First-principles data

Within r2SCAN meta-GGA, an In atom (neighbours O at 2.11, 2.12, 2.14 and 2.18 Å; H at 1.98 Å; nearest metal Ga at 3.18 Å; 1.98 Å from the defect) at an O vacancy holding one H (charge 0; as H on metal; the missing O was bonded to 1 In, 1 Ga and 1 Zn; nearest metals Zn at 1.7 Å, Ga at 2.0 Å, In at 2.6 Å, Ga at 3.1 Å and Ga at 3.3 Å) in amorphous phase of In-Ga-Zn-O with 1:2:1 cation stoichiometry (remark: not checked against measurements; a learned potential made the glass; it may ionize in a larger cell; this method's Ga and In couplings were 30 to 70% too small in two measured radicals; the isotropic part lacks core polarization; this form is never the stable one in HSE06) is found to have a ¹¹⁵In hyperfine tensor average (Axx + Ayy + Azz)/3 of 1145 MHz, a smallest-magnitude principal value of the ¹¹⁵In hyperfine tensor of 1121 MHz, a ¹¹⁵In hyperfine coupling tensor principal component (intermediate in magnitude) of 1124 MHz and a principal hyperfine parameter Aii of ¹¹⁵In (largest in magnitude) of 1191 MHz. Within r2SCAN+rVV10//rev-vdW-DF2, Hf(MeCp)2 adsorbed on Si-terminated HfSi(210) (axes b < c < a) (remark: the same calculation in rev-vdW-DF2 missed its lab check) is found to have a reaction energy of formation from solid hafnium, gaseous CH₄ and gaseous H₂ of 11.21 eV. Within DD-RSH-CAM, rhenium on the zinc site (ReZn) in ordered Mg₀.₅Zn₀.₅O (#26) (ordered alloy) is found to have a highest stable charge state of 4 e. Within PBEsol ΔSCF on r2SCAN+rVV10 geometries, an O atom (in OH; bonded to H, and to C of the surface) of reacted H2O (split into OH (on C) and H (on C)) on bare diamond(100) with an (2×1) reconstruction of symmetric dimers (at a coverage of 0.99/nm²) (remark: other products may be lower) is found to have a binding energy Eb of the oxygen 1s level with respect to the vacuum level of the surface without adsorbates (calibrated to one measured line) of 538.12 eV. Ge on Zr's site next to Si on Zr's site in monoclinic ZrO2 (P21/c) (charge -2, atom: Ge with 3 O at 1.89 to 2.32 Å, part of the defect) was studied in r2SCAN meta-GGA, where its net Bader charge on Ge in the ground state equals 1.41 e. Within r2SCAN meta-GGA, one additional O atom incorporated in an amorphous Ti₄₇N₃₃O₂₀ matrix (cell-averaged, most favourable site 50 % filled, coexisting with ideal triplet O₂ gas) (remark: not checked against measurements; the glass itself settled at a site, which makes this unsure; a cell of the glass isn't fully settled; a most stable site has a host atom moved to another place, and a lower one may have been missed; a learned potential made the glass) is found to have a log₁₀[p_gas(25 °C)/bar] of -157.4, a log₁₀[p_gas(100 °C)/bar] of -123.8 and a log₁₀[p_gas(400 °C)/bar] of -64.5. Within r2SCAN meta-GGA, a Ga dangling bond (backed by three N) with added SH near the interface of SiO2 on the polar faces of GaN (0.6 Å into the GaN from interface 1, the Ga face, (0001), of GaN against SiO2) (remark: one site in one model; the site was built around H, so may be tight; a lower structure may be missing; the passivant also bonds to other atoms; its depth differs with its charge; not checked against measurements) is found to have a SH binding energy (positive = bound), free-radical reference, Fermi level at the top of the GaN valence band of 0.74 eV. Within ωB97M-V//r2SCAN+rVV10, the reaction Hf* + 4 F* + Hdmae(g) → Hf vacancy + HfF3(dmae)(g) + HF(g) (dmae = 2-dimethylaminoethoxide) at a top Hf atom (originally bonded to 6 F; already out on the surface, 6.3 Å from its lattice site) on fluorinated m-HfO₂(-111) with 18.3 F/nm² (reconstructed surface, 1.31 nm² cell) (remark: r2SCAN+rVV10 missed its lab check on which materials etch; the surface has many rebuilt forms, and lower ones may exist; the surface is metastable, as it has a lower form) is found to have an overall reaction energy per removed atom of 2.20 eV. The band of the scissor of CH2 bonded to two C (mixed with the antisymmetric deformation of CH3 bonded to C; one mode per cell) at the reacting site before the step O-H* + O-Si(nPr)Cl2* → (O)2Si(nPr)Cl* + HCl (earlier: Si(nPr)Cl3 binds at O-H and loses Cl as HCl) on a-SiO₂ terminated by OH at an areal density of 4.1 nm⁻² (1.5 nm² per periodic cell) was studied in rev-vdW-DF2 (remark: not checked against measurements; one small patch, and a learned potential made the glass), where its IR band intensity per simulation cell (electric field along the surface normal) equals 0.0 km/mol. Within HSE06-D3(BJ)//r2SCAN+rVV10, the etch step CCl4(g) → CCl3 (on 2 Al) + Cl (on 1 Al), where the CCl3 is held only through its Cl, with no bond from its C to the surface (CCl4 breaking its C-Cl bond) on bare AlN(10-10) (0.93 nm² cell) (remark: not checked against measurements; a far lower form of the product probably exists) is found to have a ΔE (separated reactants → product) of -1.43 eV. Tungsten on the germanium site (WGe) in tetragonal germania (q = +1, S = 1/2, n_def = 1 × 10²⁰ cm⁻³, no scattering by free electrons or holes) was studied in HSE06 (partly with r2SCAN force constants) + T-matrix and Boltzmann transport (remark: the same calculation in r2SCAN missed its lab check on dopants that give free carriers; leaves out scattering by the defect's spin or reorientation), where its mean phonon-defect scattering rate at 1.5 THz (mass perturbation only) equals 0.46 ns⁻¹, its mean phonon-defect scattering rate at 2 THz (mass perturbation only) equals 1.8 ns⁻¹, its mean phonon-defect scattering rate at 3 THz (mass perturbation only) equals 24 ns⁻¹, its mean phonon-defect scattering rate at 4 THz (mass perturbation only) equals 130 ns⁻¹, its mean phonon-defect scattering rate at 6 THz (mass perturbation only) equals 46 ns⁻¹ and its mean phonon-defect scattering rate at 8 THz (mass perturbation only) equals 31 ns⁻¹. aqueous-phase Si–H scission by HF₂⁻ in the Si(SiH₃)₃-H cluster model of Si (1 M etchant, 4 more waters treated explicitly, associative channel) was studied in LC-ωPBE-D3(BJ)/SMD//B3LYP-D4 (remark: this method missed its lab check; the change with temperature is unreliable), where its log10(k_Eyring/s⁻¹) per bond at 80 °C with 1 mol/L etchant equals -1.2. Substitutional Cu on the Si site at a pure-edge threading dislocation (b = a) in silicon carbide (#186) (4H polytype, b = 1/3⟨11-20⟩, line direction [0001], slip plane (1-100), lowest-energy core found, defect spacing 10.1 Å along the line) was studied in r2SCAN meta-GGA, where its d_min(Cu–X) in bulk, X = any neighboring atom, charge state -1 equals 1.98 Å, its Löwdin atomic charge on Cu in the bulk (q = -1) equals 1.12 e and its Hirshfeld μ(Cu), bulk site, charge state -1 equals 0.62 μB. polar o-HfO₂ co-doped on the cation sublattice with Mg (6.25%) and W (6.25%) (unstressed, one Hf₂₈Mg₂W₂O₆₄ SQS, uniform polarization inversion, SA-type oxygen displacement across the cation planes, Pbcm structure on the path) was studied in HSE06 on r2SCAN+rVV10 geometries, where its computed energy band gap (at the transition state) equals 3.8 eV. Ag in place of one Si atom 0.7 Å below the Si/Ti-terminated TiSi(210) surface (axes b < c < a) was studied in rev-vdW-DF2 (remark: this method missed its lab check on pure metals), where its reaction energy ΔE for host + Ag(s) → Ag-substituted host + Si(s) equals 2.34 eV and its seg. energy (ref. like site at depth 5.0 Å, negative favors this site) equals -0.10 eV. Within RPBE//r2SCAN+rVV10, the reaction NH2(surface) + HCl(g) → Cl(surface) + NH3(g) on β-Si₃N₄(10-10) (4.5 NH₂/nm², 4.5 NH/nm²) after Cl substitution of 1.5 NH₂/nm² (1.32 nm² slab cell) (remark: not checked against measurements) is found to have an average reaction energy from zero to this coverage of -0.31 eV and a mean reaction energy between 0.8 nm⁻² and this coverage of -0.25 eV.